First-principles data

* K2Rb2SeS (space group Pmn21), +1% biaxial strain in the (010) plane, other dimensions held: PET-OMat-S (machine-learned potential) total energy per atom referenced to zero strain 0.917 meV atom⁻¹, half-trace of the in-plane stress tensor (compression negative) 0.400 GPa
* TiHfN2O (space group I4mm), -1.6% biaxial strain in the (110) plane: PET-OMAD-S (machine-learned potential) total energy per atom referenced to zero strain 8.923 meV atom⁻¹, half-trace of the in-plane stress tensor (compression negative) -5.908 GPa
* Sr4Br3Cl5 (space group Pm), +3.6% shear strain between [100] and [010]: SevenNet-0 (machine-learned potential) total energy per atom referenced to zero strain 1.095 meV atom⁻¹, shear stress 0.294 GPa
* Mg2CaSb2 (space group P-3m1), +3% biaxial strain in the (0001) plane: LDA total energy per atom referenced to zero strain 13.74 meV atom⁻¹, half-trace of the in-plane stress tensor (compression negative) 2.805 GPa
* PtSnZrS6 (space group P3m1), +0.75% shear strain between [1-100] and [0001]: rVV10 total energy per atom referenced to zero strain 0.046 meV atom⁻¹, shear stress 0.087 GPa
* PtPd2 (space group P-3m1), +3% biaxial strain in the (0001) plane, other dimensions held: EAM (force field) total energy per atom referenced to zero strain 37.75 meV atom⁻¹, half-trace of the in-plane stress tensor (compression negative) 11.91 GPa
* A15 Fe, +2.4% biaxial strain in the (001) plane: MEAM (force field) total energy per atom referenced to zero strain 14.07 meV atom⁻¹, half-trace of the in-plane stress tensor (compression negative) 7.478 GPa
* CdCN2 (space group I-42d), +1.5% biaxial strain in the (100) plane: PBEsol total energy per atom referenced to zero strain 1.474 meV atom⁻¹, half-trace of the in-plane stress tensor (compression negative) 0.970 GPa